Computed values

H atom transfer from adsorbed SiH₃CH₃ to the Si-terminated Mo₅Si₃(110) surface, leaving SiH₂CH₃*
functional: optB88-vdW//rev-vdW-DF2
remark: the same calculation in rev-vdW-DF2 missed its lab check; the barrier may be too low, as DFT didn't follow the whole path; it probably has a faster way to split
E_TS − E_IS, with the adsorbed reactant as initial state: 0.02 eV
energy of the activated complex relative to the reactant in the gas phase: -1.12 eV

monoclinic HfO₂ (P2₁/c), complex formed by Mg replacing Hf and S replacing O, charge -2, on the O site with 3 Hf at 2.04 to 2.14 Å, atom: Mg with 5 O at 1.96 to 2.40 Å and 1 S at 2.32 Å, part of the defect
functional: HSE06 ΔSCF on r2SCAN geometries
remark: such values missed their lab check, which had only other elements; the frozen core may make Mg's shifts 10 to 20% too large
Mg 2p BE shift referenced to the magnesium-on-hafnium defect with charge -2: -0.56 eV

polar o-ZrO₂ with 6.25% of the cations replaced by La and 1.56% of the O sites left vacant as compensation, (001) film, in-plane biaxial strain +3%, a single quasi-random Zr₃₀La₂O₆₃ configuration, best (lowest) unconstrained path found for reversing P in 32 f.u.
functional: r2SCAN+rVV10
remark: not checked against measurements
energy barrier for polarization reversal: 44.2 meV per formula unit

amorphous InGaZnO₄ with a surface OH density of 6.9 nm⁻², band of the O-H stretch of hydrogen-bonded OH bonded to two Zn (the higher in wavenumber of 2 such; one mode per cell) at the reacting site after the step O-MoO2Cl* + H2O → O-MoO2(OH)* + HCl (earlier: MoO2Cl2 binds at O-H and loses Cl as HCl), cell area 1.2 nm²
functional: rev-vdW-DF2
remark: one small patch, and a learned potential made the glass; the product may have lower forms
mean length of the bonds involved in the stretch: 0.976 Å

3C-SiC (F-43m), W on Si's site, 3C polytype, charge 0, spin 1, about Td symmetry, nucleus: Si with 4 C at 1.89 Å, 4.36 Å from the atom with the most spin, mean of 6 alike
functional: r2SCAN on HSE06 geometries
net spin within the atom's Voronoi cell: 0.001 electrons

CoSi₂ (Fm-3m), added Ni atom, occupying a Co site after displacing its Co atom
functional: r2SCAN meta-GGA
off-site displacement of Ni relative to the nearest Co site of the defect-free lattice: 0.06 Å

Cl-covered NiAl(100) surface with Al termination (atomic Cl adlayer), surface cell area 1.0 nm²
functional: rev-vdW-DF2
Φ at 10.0 adsorbates per nm²: 5.65 eV
adsorbate Bader charge, averaged over the adlayer, at 10.0 adsorbates/nm²: -0.79 e
Φ at 12.1 adsorbates per nm²: 5.84 eV
adsorbate Bader charge, averaged over the adlayer, at 12.1 adsorbates/nm²: -0.77 e

2H-MoS₂ (P6₃/mmc), complex formed by F replacing S and Nb replacing Mo, 2H polytype, at the measured lattice, charge 0, atom: Nb with 1 F at 2.22 Å and 5 S at 2.42 to 2.43 Å, part of the defect
functional: r2SCAN ΔSCF
remark: such values missed their lab check, which had only other elements
Nb 3d BE shift referenced to the niobium-on-molybdenum defect with charge -1: 0.78 eV
Nb 3d BE shift due to initial-state effects, relative to the Nb-on-Mo defect at q = -1: 0.82 eV
final-state component of the Nb 3d CLS (vs. Nb_Mo with q = -1): -0.04 eV

formation of the [Mg(C₆H₅O₇)(H₂O)₃]⁻ anion by H⁺ release from aqueous [Mg(C₆H₆O₇)(H₂O)₃], ligand, in any protonation state: citrate
functional: PBE0-D3(BJ)/SMD//B3LYP-D4 with no outer waters and a literature proton hydration energy
remark: the same calculation in ωB97M-V/SMD missed its lab check; the method's mean absolute error on like measurements is 4.1 log units
−log₁₀ K_a (T = 25 °C): 6.4

amorphous indium zinc oxide with an atomic In:Zn ratio of 5:1, In atom (bonded to 6 O at 2.09 to 2.26 Å), pristine, quenched model 3
functional: HSE06 on r2SCAN geometries
remark: such values missed their lab check, which had only other elements; a learned potential made the glass
C_Q (e²qQ/h) of ¹¹⁵In: -238 MHz

ligand-exchange pathway from Ti(CH₃)I₃ + Al(CH₃)₃ to Ti(CH₃)₂I₂ + Al(CH₃)₂I in the gas phase
functional: r2SCAN-D4//ωB97X-D3(BJ)
remark: not checked against measurements; the saddle lies below the separated products; a lower saddle may exist
Δ‡H at 298 K (singlet PES, referenced to separated reactants): -5.8 kJ mol⁻¹

RuHF4* dissociation to RuF4* + H* on the RuAl(110) surface exposing both Al and Ru
functional: RPBE//rev-vdW-DF2
E_TS − E_IS, with the adsorbed reactant as initial state: 0.16 eV

reaction Sc(Me-amd)Cp2(g) + 1/3 Si3H8(g) → ScSi(s) + 2 CpH(g) + C2H4(g) + 2 HCN(g) + 11/6 H2(g), Me-amd: N,N'-dimethylacetamidinate
functional: ωB97M-V with measured sublimation enthalpies and rev-vdW-DF2's formation energy of the solid
remark: this method missed its lab check
enthalpy of reaction at 298 K: 5.61 eV

hydroxylated (010) face of beta-Ga₂O₃ bearing 5.8 terminal and 5.8 bridging OH groups per square nanometer, N atom (in C8H26HfN4; bonded to H, 2 C and Hf; donating an H bond to O; one of 2 alike) of reacted Hf(NMe2)4 (turned into C8H26HfN4 (with H2 from the slab, on O)), adsorbate coverage of 0.73 per nm²
functional: HSE06 ΔSCF on r2SCAN+rVV10 geometries
remark: not checked against measurements; other products may be lower
N 1s core-level shift with respect to N bound to 2 C and Hf in gas-phase Hf(NMe2)4: 1.82 eV

β-Si₃N₄(0001) surface with 6.0 NH₂/nm² and 6.0 NH/nm², reaction N-H* + N-Ga(NH2)2* → (N)2Ga(NH2)* + NH3 (condensation; following N-H* + GaMe3 → N-GaMe2* + CH4 and then N-GaMe2* + NH3 → N-GaMe(NH2)* + CH4 and then N-GaMe(NH2)* + NH3 → N-Ga(NH2)2* + CH4; the grafted Ga is bonded to one N and one NH2 of the surface), 1.50 nm² supercell
functional: r2SCAN+rVV10
vacuum-aligned highest occupied eigenvalue of the initial slab: -4.48 eV
vacuum-referenced LUMO level of the slab prior to the reaction: -0.73 eV
energy of the slab's highest occupied state with respect to vacuum after reaction and desorption of any gaseous byproduct: -4.55 eV
energy of the slab's lowest unoccupied state relative to the vacuum level after reaction and removal of any gas-phase product: -0.83 eV

amorphous In2O3, In atom (bonded to 4 O; 2.78 Å from the defect) at interstitial H (charge -1; as H on metal; nearest metals In at 1.9 Å, In at 2.8 Å, In at 2.8 Å, In at 3.1 Å and In at 3.5 Å)
functional: HSE06 on r2SCAN geometries
remark: such values missed their lab check, which had only other elements; a learned potential made the glass; usually not the lowest form at this charge; the sign means little, as η is near 1
C_Q (e²qQ/h) of ¹¹⁵In: -305 MHz

ClF₃ on clean GaN(10-10), coverage 1.01 per nm², reacted: split into Cl (on N) and 3 × F (on Ga), 3 Cl-F bonds opened
functional: ωB97M-V//r2SCAN+rVV10
remark: not checked against measurements
reactive adsorption energy from the gas (negative if exothermic): -8.59 eV

third transition state in the aqueous oxidation of the Si-Sb bond of SiH2(OH)-SbH2 (a cluster model of antimony-doped silicon) by H2O2 with F⁻, 3 further explicit waters, etchant at 1 mol/L, its parts already together, multistep oxidation; at this point: Sb-O forms, O-O breaks and 3 H transfers
functional: B3LYP-D4/C-PCM
Si–Sb(leaving group) distance: 3.762 Å
imaginary frequency magnitude: 595 cm-1

one Cs atom on free-standing monolayer 1T-PtSe2 with one Pt vacancy, where it lands from below
functional: r2SCAN+rVV10
q_Bader(Cs): 0.86 e
m_Hirshfeld(Cs): 0.01 μ_B
total magnetisation: 1 μ_B
minimum Cs–Se distance: 3.69 Å
minimum Cs–Pt distance: 3.71 Å

amorphous mixed oxide of indium, gallium and zinc in the atomic proportions 10:1:1, O atom (bonded to 3 In; 3.02 Å from the defect) at interstitial H (charge +1; as a hydroxyl; nearest metals Zn at 2.5 Å, In at 2.8 Å, In at 2.9 Å, In at 2.9 Å and In at 3.0 Å)
functional: LAK on r2SCAN geometries
remark: such values missed their lab check; a learned potential made the glass
¹⁷O quadrupolar coupling constant C_Q: 3.16 MHz

decomposition of surface-bound Al(CH₃)₂F to surface-bound Al(CH₃)₂ and fluorine adatom on Rh(100)
functional: rev-vdW-DF2
remark: this method missed its lab check; only an estimate, as no saddle converged; a reactant or product has no intact minimum
energy of the activated complex relative to the reactant in the gas phase: -0.29 eV

hydroxylated hexagonal La₂O₃(0001) (10.0 OH/nm²), surface O atom (bonded to H and 3 La; donating an H bond to F; 0.2 Å below the adsorbate-free surface's top heavy atom) beside reacted ClF3 (split into ClF2 (on La) and F (on La)), adsorbate coverage of 0.83 per nm²
functional: PBEsol ΔSCF on r2SCAN+rVV10 geometries
remark: its lab check passed, but had no case like this; one of several forms of this termination; the surface is metastable, as it has a lower form; other products may be lower; a little less sure, as it converged slowly
binding energy E_b of the oxygen 1s level with respect to the vacuum level of the surface without adsorbates (calibrated to one measured line): 533.94 eV

bare anatase TiO2(101), ordered monolayer of the thiol C6HF5S (R-SH → RS* + H*, R = pentafluorophenyl, H* on a surface anion), 3.45 molecules per nm², 2 per cell
functional: rev-vdW-DF2
average number of bonds to the surface: 1.5 per molecule
F(molecule)–Ti(surface) bond length: 2.36 Å
mean bond length between adsorbate S and surface Ti: 2.47 Å

reaction O2* → 2 O* on Si/Ti-terminated C54-TiSi2(131) (axes a < b < c)
functional: r2SCAN+rVV10//rev-vdW-DF2
remark: not checked against measurements
reaction energy for separately adsorbed reactants and products: -5.82 eV

amorphous gallium zinc oxide with an atomic Ga:Zn ratio of 1:5, O atom (bonded to 1 Ga and 3 Zn at 1.83 to 2.07 Å), pristine, quenched model 3
functional: r2SCAN meta-GGA
remark: such values missed their lab check; a learned potential made the glass
¹⁷O quadrupolar coupling constant C_Q: -2.74 MHz
quadrupolar asymmetry: 0.43

PtAl₂ (Fm-3m), phosphorus trapped by the aluminum vacancy
functional: r2SCAN meta-GGA
remark: not checked against measurements; the lowest interstitial has a host atom off its site, which may take a high barrier to reach; in the undisturbed crystal it would dissolve less, bind to vacancies much more strongly and perhaps move faster
common logarithm of the vacancy content per matrix atom that puts half of the P in P–vacancy complexes at 100 °C: -21.0
common logarithm of the vacancy content per matrix atom that puts half of the P in P–vacancy complexes at 400 °C: -11.5
common logarithm of the vacancy content per matrix atom that puts half of the P in P–vacancy complexes at 800 °C: -7.0

Si dangling bond (backed by three Si) with added Br near the interface of SiO2 on Si0.75Ge0.25(001) strained to Si, 0.8 Å deep in Si₀.₇₅Ge₀.₂₅, measured from interface 2
functional: HSE06 hybrid DFT
remark: one site in one model; shallow levels aren't counted; a lower structure may be missing
sole stable charge state within the Si₀.₇₅Ge₀.₂₅ band gap: 0.00 e

Zr(CH3C(CH2)CH3)CpCl2 adsorbed on Al-terminated D023-ZrAl3(110)
functional: r2SCAN+rVV10//rev-vdW-DF2
remark: the same calculation in rev-vdW-DF2 missed its lab check; a bond is so stretched that an adsorbate may be little more than its pieces; some starts fell apart, so it may be short-lived
energy of formation from Zr(s), CH₄(g), HCl(g) and H₂(g): 4.06 eV

BN (F-43m), interstitial N, net spin 1 μB at charge 0 and 0 μB at charge -1
functional: r2SCAN meta-GGA
remark: such values missed their lab check
spectral width of the emission at T = 0 K (e⁻ capture, initial q = 0): 0.67 eV

2×1-reconstructed Ge(001), otherwise H-terminated, reaction Si2H5* + H* → SiH2* + SiH4(g) (elimination from an adsorbed fragment; the group's SiH3 leaves with the other site's H, and its Si atom bonds to that site) at neighbouring atoms of two dimers in one row (Ge-Si2H5 and Ge-H), 2.56 nm² surface cell
functional: r2SCAN+rVV10
remark: not checked against measurements; a lower path may exist
activation energy barrier (E_a): 2.51 eV
reverse reaction barrier relative to the adsorbed product state: 1.62 eV

amorphous mixed oxide of indium, gallium and zinc in the atomic proportions 1:1:4, Ga atom (bonded to 4 O; 2.73 Å from the defect) at an O vacancy (charge +2; the missing O was bonded to 1 In, 1 Ga and 2 Zn; nearest metals Zn at 2.6 Å, In at 2.6 Å, Ga at 2.7 Å, Zn at 2.8 Å and Ga at 3.2 Å)
functional: HSE06 on r2SCAN geometries
remark: such values missed their lab check; a learned potential made the glass
⁷¹Ga quadrupolar coupling constant C_Q: 18.5 MHz

Cu (Fm-3m), (111) cleavage through a layer of substitutional Al on Cu sites, 1 Al per primitive in-plane unit cell (planar density 18.09 × 10¹⁴ cm⁻²), electrically neutral cell, fracture plane between layers originally 2.06 Å apart
functional: r2SCAN meta-GGA
rigid decohesion energy at an opening of 0.25 Å: 0.266 J/m²
rigid decohesion energy at an opening of 0.45 Å: 0.664 J/m²
rigid decohesion energy at an opening of 0.65 Å: 1.066 J/m²
rigid decohesion energy at an opening of 0.9 Å: 1.478 J/m²
rigid decohesion energy at an opening of 1.4 Å: 1.976 J/m²
rigid decohesion energy at an opening of 2.2 Å: 2.306 J/m²